First-principles data

Calculations on the ionizing electron–Cu(OH)₂ collision producing Cu(OH) + OH⁺ + 2e in the gas phase with ωB97M-V//ωB97X-D3(BJ) (remark: not checked against measurements; the double hybrid and the other functionals disagree) yield a thermochemical threshold energy at 0 K of 15.92 eV.
With LC-ωPBE-D3(BJ)/SMD//B3LYP-D4, we obtain for the aqueous-phase reaction GeH(GeH₃)(SiH₃)-GeH₃ + OH⁻ (Ge–Ge cleavage, SiGe cluster model) (microsolvated by 3 additional H2O, c(etchant) = 1 mol/L, direct path without an adduct) (remark: this method missed its lab check) a Gibbs energy of the reactant complex relative to the separated reactants (25 °C) of 27.1 kJ/mol, a Gibbs energy of the first transition state relative to the separated reactants (Ge-O forms, Ge-Ge breaks and H transfer, 25 °C) of 107.5 kJ/mol, a Gibbs energy of the intermediate relative to the separated reactants (with the bond broken and a new group on the center, 25 °C) of 107.2 kJ/mol, a Gibbs energy of the second transition state relative to the separated reactants (H transfer, 25 °C) of 125.1 kJ/mol and a Gibbs energy of the product complex relative to the separated reactants (25 °C) of 46.8 kJ/mol.